- bixbyite In2O3 in Ia-3, interstitial F next to interstitial H, charge +1, spin 1/2, about C1 symmetry, nucleus: In with 6 O at 2.09 to 2.24 Å, 2.24 Å from the atom with the most spin: PBEsol on HSE06 geometries (remark: the defect's images may have set the spin's place) e²Qq/h of ¹¹⁵In 192 MHz, Voronoi spin population of the atom 0.001 electrons
- indium gallium zinc oxide in P2/m, N–Si complex (N$_{\mathrm{O}}$–Si$_{\mathrm{Ga}}$), Ga and Zn ordered in rows, charge +1, spin 1/2, on the O site with 2 Ga and 2 Zn at a mean 2.03 Å, about C1 symmetry, nucleus: In with 6 O at 2.13 to 2.28 Å, 3.26 Å from the atom with the most spin: HSE06 hybrid DFT (remark: the sign means little, as η is near 1) e²Qq/h of ¹¹⁵In 170 MHz, η$_Q$ 0.93